{"formula": "hafnium zirconium oxide HfZrO4", "sg": "#7", "case": "Mg-W pair (Mg_{Hf}–W_{Hf}), polar orthorhombic phase, Hf and Zr in alternate (001) planes, charge -2, spin 1, about C1 symmetry, nucleus: Hf with 7 O at 2.05 to 2.25 Å, 3.53 Å from the atom with the most spin", "xc": "PBEsol on HSE06 geometries", "remark": "hardly checked against measurements for such a metal; the isotropic part lacks core polarization", "¹⁷⁷Hf isotropic hyperfine parameter a_iso [MHz]": 4.22, "dipolar ¹⁷⁷Hf hyperfine coupling constant T (A∥ = a_iso + 2T) [MHz]": 0.30}
{"formula": "hexagonal GaN", "case": "Cd-F pair (Cd_{Ga}–F_{i}), charge -1, spin 1/2, about C1 symmetry, nucleus: Ga with 4 N at 1.88 to 1.95 Å, 1.88 Å from the atom with the most spin", "xc": "r²SCAN on HSE06 geometries", "remark": "the isotropic part lacks core polarization; in a test radical the isotropic part was over 25% off the all-electron value", "Fermi contact term for ⁶⁹Ga [MHz]": -119, "anisotropic part (A∥ − a_iso)/2 of the ⁶⁹Ga hyperfine interaction [MHz]": 5.72}
{"formula": "GaN(0001)–HfO2 interface structure", "case": "Ga atom (bonded to 4 N at 1.86 to 2.05 Å; 1.9 Å from the defect's centre; 1.5 Å into the GaN from the interface at the N face (000-1) of GaN) at an N dangling bond (backed by three Ga) (charge -1; 1.1 Å into the GaN from the interface at the N face (000-1) of GaN) in a stack", "xc": "r²SCAN ΔSCF on HSE06 geometries", "remark": "atoms' shifts narrowly missed their lab check; one small model of the interface", "Ga 2p core-level shift relative to the mean binding energy inside defect-free GaN [eV]": -0.82}
{"formula": "gaseous IrCp(chd)", "case": "name: (1,3-cyclohexadiene)(cyclopentadienyl)iridium", "xc": "binary-encounter-Bethe (BEB) theory on G0W0 levels//ωB97X-D3(BJ)", "remark": "not checked against measurements", "Maxwellian electron-impact ionization rate coefficient at Te = 2 eV [m³/s]": 2.3e-15, "Maxwellian electron-impact ionization rate coefficient at Te = 3 eV [m³/s]": 1.3e-14, "Maxwellian electron-impact ionization rate coefficient at Te = 5 eV [m³/s]": 6.7e-14, "Maxwellian electron-impact ionization rate coefficient at Te = 10 eV [m³/s]": 2.9e-13}
{"formula": "beta-Ga2O3", "sg": "C2/m", "case": "Tc on Ga's site, charge +1, spin 3/2, on the Ga site with 6 O at a mean 2.00 Å, about Cs symmetry, nucleus: Tc with 6 O at 1.97 to 2.05 Å, part of the defect and with the most spin", "xc": "PBEsol on HSE06 geometries", "remark": "not checked against measurements", "quadrupole coupling constant CQ of ⁹⁹Tc [MHz]": -11.9}
{"formula": "the aqueous cleavage of the Si-N bond of SiF3-NHSiH3 (a cluster model of silicon nitride) by water (helped by H2SO4)", "case": "3 further explicit waters, etchant at 1 mol/L, its parts already together, associative path", "xc": "LC-ωPBE-D3(BJ)/SMD//B3LYP-D4", "remark": "this method missed its lab check", "relative free energy ΔG of the adduct IM1 at 25 °C (separated reactants taken as zero) [kJ/mol]": 35.6, "free energy of the hydrogen-transfer transition state TS2 with respect to the isolated reactants at 25 °C [kJ/mol]": 34.6, "Gibbs free energy of the second intermediate (adduct) relative to the separated reactants at 25 °C [kJ/mol]": -10.7, "relative Gibbs energy of TS3 at 25 °C (Si-O bond formation and H transfer, separated reactants = 0) [kJ/mol]": 11.8, "relative free energy ΔG of the adduct INT3 at 25 °C with the separated reactants as reference [kJ/mol]": -27.3}
{"formula": "GaN with dual cation substitution by Ca (8.33%) and Hf (8.33%) in the layered-hexagonal (h-BN-type) phase, layers held planar", "case": "clamped to the wurtzite phase's (0001) plane at 0% biaxial strain, one quasi-random Ga40Ca4Hf4N48 cell", "xc": "LDA", "remark": "not checked against measurements", "total energy difference with respect to the wurtzite-phase film [meV per formula unit]": 433.0}
{"formula": "SiC", "sg": "P63mc", "case": "Sc on Si's site at the C core of the basal 90° Shockley partial, 4H polytype, Burgers vector 1/3⟨1-100⟩, line along ⟨11-20⟩, glide plane (0001), core structure: glide set, with the single-period reconstruction, one defect per 12.3 Å of line", "xc": "HSE06 on r²SCAN geometries", "remark": "the same calculation in r2SCAN missed its lab check in Si", "dislocation binding energy for a Fermi level 0.51 eV above the valence band maximum, positive if attractive [eV]": 1.95, "dislocation binding energy for a Fermi level 2.61 eV above the valence band maximum, positive if attractive [eV]": 1.16}